| crystal | case | functional | remark | result |
|---|---|---|---|---|
| gaseous Mo(CO)(NO) | name: carbonyl(nitrosyl)molybdenum | r2SCAN-D4//ωB97X-D3(BJ) | not checked against measurements; a ground state's spin is unsure | IE_v 7.46 eV; adiabatic IE 7.31 eV |
| an O vacancy holding one H in amorphous InGaZnO4 (cooled at 270 K/ps) | mean over sites | HISS | a learned potential made the glass; not checked against measurements; in r2SCAN it would probably ionise first at some sites | minimum one-step migration barrier of H from a metal cation to a lattice oxygen, giving OH, in the +1 charge state 1.60 eV; easiest single-hop barrier for hydrogen migration among the metal cations, charge state +1 1.62 eV |
| gas-phase MoO₂Cl₂ + SiH(CH₃)₃ ligand-exchange product complex before dissociation into MoH(O)₂Cl and SiCl(CH₃)₃ | singlet | r2SCAN-D4//ωB97X-D3(BJ) | not checked against measurements | ΔH(298 K) relative to separated reactants 1.1 kJ/mol |
| MnCl₂(10-14) surface | reaction Mn(NH3)* + NH3(g) → Mn(NH3)2* at a top Mn atom (originally bonded to 5 Cl), 1.58 nm² cell | r2SCAN+rVV10 | not checked against measurements | ΔE of ligand uptake -0.76 eV |